First-principles data

Compound & System & Theory & Remark & Result \\
\hline
amorphous oxide with a metal composition of In:Ga:Zn = 4:2:3 & O atom (bonded to 2 In and 1 Ga; 3.73 Å from the defect) at an O vacancy holding one H (charge -1; as H on metal; the missing O was bonded to 3 In; nearest metals In at 1.4 Å, In at 2.1 Å, In at 2.3 Å, Zn at 2.9 Å and Zn at 3.3 Å) & HSE06 on r²SCAN geometries & such values missed their lab check; a learned potential made the glass; it may ionize in a larger cell; metals trap two of the electrons, and in HSE06 such forms are almost never as stable as charge +1 & C_Q (e²qQ/h) of ¹⁷O 5.15 MHz \\
the aqueous cleavage of the Si-O bond of SiF3-OSiH3 (a cluster model of SiO2) by HF with acetic acid & 3 further explicit waters, etchant at 1 mol/L, its parts already together, associative path & r²SCAN-D4/SMD//B3LYP-D4 & this method missed its lab check & relative free energy of the product complex (PC) at 25 °C, with the sum of the isolated reactants set to zero -0.7 kJ mol⁻¹ \\
amorphous HfO2 with 6.7 OH per nm² & reaction O-H* + HfCp2Cl2 → O-Hf(C5H5)Cl2* + CpH (HfCp2Cl2 = dichlorobis(cyclopentadienyl)hafnium) at a full inhibitor layer of butanethiol (bound by BuSH + OH* → C4H9S* + H2O; 3.3 per nm²), less one molecule per cell,, 1.19 nm² cell, gas at 10 Pa & transition-state theory on HSE06-D3(BJ)//r²SCAN+rVV10 & not checked against measurements; from a constrained structure, not a true saddle; one patch of a glass that a learned potential made; with estimated vibrations & common logarithm of the forward reaction rate coefficient (per second, from the adsorbed state) at 250 °C 0.0 \\
the reaction Ir(C2H4)2(Cp)* → Ir(cyclo[CCHCHCHCH])(C2H4)2* + H* on Ir(111) & - & rev-vdW-DF2 & this method missed its lab check; the barrier may be too low, as DFT didn't follow the whole path; no saddle, as the path falls straight to the products & maximum energy along the proposed reaction path, relative to the adsorbed reactant 0.13 eV; top of the proposed energy profile, with the gas-phase reactant as the zero of energy -0.94 eV \\
reaction (MeCp)* → cyclo[C(CH2)CHCHCHCH]* + H* on Si-terminated PtSi(011) (axes b < a < c) & - & RPBE//rev-vdW-DF2 & the barrier may be too low, as DFT didn't follow the whole path & E$_{TS}$ − E$_{IS}$, with the adsorbed reactant as initial state 0.88 eV \\
the gas-phase reaction Zn(OEt)2 + HF → ZnF(OEt) + EtOH & - & ωB97M(2)//PBE0-D3(BJ) & not checked against measurements; the saddle lies below the separated products; the reactants first form a complex; the barrier from the reactants' complex may be much higher & enthalpy of activation, ΔH‡, at T = 298 K for a single step, with separated reactants as the zero of enthalpy -46.0 kJ mol⁻¹ \\
cyclo[CH(CH3)CH2CH2CH2CH2] adsorbed on Al/Sc-terminated Al3Sc(111) & - & r²SCAN+rVV10//rev-vdW-DF2 & the same calculation in rev-vdW-DF2 missed its lab check on binding energies & harmonic ΔG$_{ads}$ at 200 °C, 10 Pa 0.67 eV; harmonic ΔG$_{ads}$ at 300 °C, 10 Pa 0.91 eV; harmonic ΔG$_{ads}$ at 400 °C, 10 Pa 1.15 eV \\
bond scission of adsorbed CH$_3$C(CH$_3$)O that gives CH$_3$C(CH$_2$)O* and H* on ruthenium (0001) & - & r²SCAN+rVV10//rev-vdW-DF2 & not checked against measurements & surface reaction energy ΔE, each adsorbate in its own cell -0.74 eV \\
the reaction CHCHCHCC* → CHCHCH* + C2* on Ni/Si-terminated NiSi(111) & - & harmonic transition-state theory on RPBE//rev-vdW-DF2 & - & log10 of the forward rate coefficient in s⁻¹ at 200 °C -3.9; log10 of the forward rate coefficient in s⁻¹ at 300 °C -1.0; log10 of the forward rate coefficient in s⁻¹ at 400 °C 1.1; common logarithm of the rate constant of the back reaction in s⁻¹ per site, at 300 °C and unit coverages -1.1 \\
N_O defect in a-In-Ga-Zn-O with a cation ratio of In:Ga:Zn = 4:1:1 & at an O site originally bonded to Ga at 1.82 Å, In at 2.11 Å, In at 2.17 Å & HISS & a learned potential made the glass; not checked against measurements, and a related check on crystals missed; one site in one model & reaction energy E$_r$ for occupying the vacant O site from ½N$_2$ (charge state going from 0 to -1, electron chemical potential at the CBM, negative if downhill) 0.52 eV; reaction energy E$_r$ for occupying the vacant O site from ½N$_2$ (charge state going from +2 to -1, electron chemical potential at the CBM, negative if downhill) 0.57 eV \\
amorphous oxide with a metal composition of In:Ga:Zn = 1:3:2 & O atom (neighbours Ga at 1.87 Å (which has 4 O), Ga at 1.92 Å (3 O), In at 2.09 Å (5 O); 2.3 Å from the defect) at an O vacancy (charge 0; the missing O was bonded to 1 In, 1 Ga and 1 Zn; nearest metals Ga at 1.4 Å, Zn at 1.6 Å, In at 2.4 Å, Ga at 3.1 Å and In at 3.4 Å), 1 eV broadening, energy scale calibrated to ZnO's measured peak & r²SCAN with a full core hole & such values missed their lab check; a learned potential made the glass & oxygen K-edge XAS onset (0.25 Mb cross-section threshold) 531.50 eV; E$_{centroid}$ (O K-edge XAS, 528–548 eV) 538.66 eV; energy of the 1st of 3 peaks in the oxygen K-edge X-ray absorption spectrum 534.5 eV; O K-edge absorption peak energy (2nd of 3 peaks) 539.1 eV; position of the 3rd of 3 oxygen K-edge X-ray absorption peaks 546.4 eV \\
a-SiO$_2$ functionalized with OH at 4.1 groups/nm² & C atom (in C6H16N, which has no bond to the surface; bonded to 2 H, N and C; one of 3 alike) of reacted NEt3 (turned into C6H16N (with H from the slab, with no bond to the surface)), coverage 0.69 per nm² & r²SCAN on r²SCAN+rVV10 geometries & one small patch, and a learned potential made the glass; the surface is metastable, as it has a lower form; other products may be lower & C Bader charge (ground state) 0.27 e; Bader charge of C with the core hole (hole charge included) -0.80 e; Bader electrons gained by the adsorbate upon core-hole creation (overestimates the charge transfer) 0.07; spread of the C 1s initial-state shifts across like atoms (highest minus lowest) 0.26 eV \\